With r2SCAN ΔSCF on r2SCAN+rVV10 geometries, we obtain for a surface O atom (bonded to 3 Ti, and to C of the adsorbate; 0.1 Å above the adsorbate-free surface's top heavy atom) beside reacted CF2 (turned into CHF2 (with H from the slab, on O)) on TiN(111) with a mixed O/OH termination (O:OH = 2:1) filling all sites of the next N layer (coverage 1.08 × 10¹⁴ cm⁻²) (remark: its lab check passed, but had no case like this; an idealized termination; other products may be lower) an O 1s binding energy (referenced to the Fermi level, calibrated to one measured line) of 533.21 eV.
With HSE06 ΔSCF on r2SCAN+rVV10 geometries, we obtain for a surface O atom (bonded to 3 Zr, and to C of the adsorbate; 1.2 Å below the adsorbate-free surface's top heavy atom) beside intact adsorbed CO2 on hydroxylated monoclinic ZrO2(-111), with 4.5 bridging OH per nm² (coverage 0.75 per nm²) (remark: its lab check passed, but had no case like this; a bond of the surface opens) a BE(O 1s) relative to E_vac of the surface prior to adsorption (single-line experimental calibration) of 536.83 eV and an O 1s relative binding energy (substrate line set to zero) of 2.20 eV.
With PBEsol ΔSCF on r2SCAN+rVV10 geometries, we obtain for an O atom (bonded to C and Ti, and to Al of the surface; O-C 1.44 Å, O-Ti 1.99 Å, O-surface Al 1.89 Å) of intact adsorbed Ti(OiPr)4 on non-crystalline Al₂O₃ carrying 7.2 OH per nm² of surface (coverage 0.45 × 10¹⁴ cm⁻²) (remark: its lab check passed, but had no case like this; one small patch, and a learned potential made the glass; the surface is metastable, as it has a lower form; a bond of the surface opens) a BE(O 1s) relative to E_vac of the surface prior to adsorption (single-line experimental calibration) of 536.86 eV and an O 1s relative binding energy (substrate line set to zero) of 0.81 eV.
Calculations on a surface O atom (bonded to Hf, and to Si of the adsorbate; 0.1 Å above the adsorbate-free surface's top heavy atom) beside reacted SiMeCl3 (split into CH3Cl2Si (on Hf and O) and Cl (on Hf)) on hydroxylated monoclinic HfO2(-111), with 2.3 terminal OH and 2.3 bridging OH per nm² (coverage 0.76 per nm²) with PBEsol ΔSCF on r2SCAN+rVV10 geometries (remark: its lab check passed, but had no case like this; other products may be lower) yield a BE(O 1s) relative to E_vac of the surface prior to adsorption (single-line experimental calibration) of 536.03 eV and an O 1s relative binding energy (substrate line set to zero) of 0.69 eV.